First-principles data

Formula  Symmetry  Method  Result
Cs(NH3)2NH2  No. 20  r2SCAN+rVV10  mean Bader charge on cesium atoms 0.85 e; mean Bader charge on nitrogen atoms -1.24 e; mean Bader charge on hydrogen atoms 0.36 e
LaPt2CuGa2  Cmmm  r²SCAN  mean Bader charge on lanthanum atoms 1.63 e; mean Bader charge on platinum atoms -1.11 e; mean Bader charge on copper atoms -0.11 e; mean Bader charge on gallium atoms 0.35 e
Ca6PdPt2  Immm  r²SCAN  mean Bader charge on calcium atoms 1.26 e; mean Bader charge on palladium atoms -2.38 e; mean Bader charge on platinum atoms -2.60 e
C6H3Cl2OTl  No. 5  r2SCAN+rVV10  mean Bader charge on thallium atoms 0.77 e; mean Bader charge on hydrogen atoms 0.07 e; mean Bader charge on carbon atoms 0.13 e; mean Bader charge on oxygen atoms -1.25 e; mean Bader charge on chlorine atoms -0.25 e
rubidium mercury fluoride RbHgF5  No. 12  r²SCAN  mean Bader charge on rubidium atoms 0.94 e; mean Bader charge on mercury atoms 1.93 e; mean Bader charge on fluorine atoms -0.57 e
lanthanum nickel antimonide La2Ni3Sb4  No. 115  r²SCAN  mean Bader charge on lanthanum atoms 1.53 e; mean Bader charge on nickel atoms -0.36 e; mean Bader charge on antimony atoms -0.50 e
NaBeAs  P63/mmc  r²SCAN  mean Bader charge on sodium atoms 0.84 e; mean Bader charge on beryllium atoms 1.54 e; mean Bader charge on arsenic atoms -2.37 e
Ca2MgZn3Al4  P-4m2  r²SCAN  mean Bader charge on calcium atoms 1.37 e; mean Bader charge on magnesium atoms 1.45 e; mean Bader charge on zinc atoms -1.46 e; mean Bader charge on aluminum atoms 0.05 e
lanthanum yttrium cobalt oxide LaYCo2O6  No. 26  r2SCAN+U  mean Bader charge on lanthanum atoms 2.15 e; mean Bader charge on yttrium atoms 2.25 e; mean Bader charge on cobalt atoms 1.50 e; mean Bader charge on oxygen atoms -1.23 e
NiCoCrO4  P4122  r2SCAN+U  mean Bader charge on nickel atoms 1.34 e; mean Bader charge on cobalt atoms 1.61 e; mean Bader charge on chromium atoms 1.89 e; mean Bader charge on oxygen atoms -1.21 e
cesium barium iron bromide CsBaFe2Br8  No. 1  r2SCAN+U+rVV10  mean Bader charge on cesium atoms 0.87 e; mean Bader charge on barium atoms 1.57 e; mean Bader charge on iron atoms 1.31 e; mean Bader charge on bromine atoms -0.63 e
Ti2Pt2Cu2ZnAl  No. 115  r²SCAN  mean Bader charge on titanium atoms 1.51 e; mean Bader charge on platinum atoms -2.18 e; mean Bader charge on copper atoms -0.37 e; mean Bader charge on zinc atoms 0.26 e; mean Bader charge on aluminum atoms 1.82 e
rubidium gallium bromide Rb5GaBr6  No. 12  r2SCAN+rVV10  mean Bader charge on rubidium atoms 0.83 e; mean Bader charge on gallium atoms 0.67 e; mean Bader charge on bromine atoms -0.81 e
radium aluminum sulfide RaAl2S4  No. 66  r2SCAN+rVV10  mean Bader charge on radium atoms 1.59 e; mean Bader charge on aluminum atoms 2.35 e; mean Bader charge on sulfur atoms -1.57 e
half-Heusler LuNiBi  F-43m  r²SCAN  mean Bader charge on lutetium atoms 1.57 e; mean Bader charge on nickel atoms -0.84 e; mean Bader charge on bismuth atoms -0.73 e
Ti2O2(PO4)  No. 12  r2SCAN+U  mean Bader charge on titanium atoms 2.22 e; mean Bader charge on phosphorus atoms 3.91 e; mean Bader charge on oxygen atoms -1.39 e